Computed values

compound & system & functional & remark & estimated outward kinetic energy of the ejected Cl atom after a recoil of 5.516 eV [eV] \\
\hline
(110) surface of copper, initially bare, with 1.4 chlorine atoms added per square nanometer & recoil ejection of Cl from the surface, PKA: outermost Cl with 2 Cl–Cu bonds to the surface, direction: outward normal, cell: 0.72 nm², temperature: 0 K & r2SCAN molecular dynamics & not checked against measurements & 1.69 \\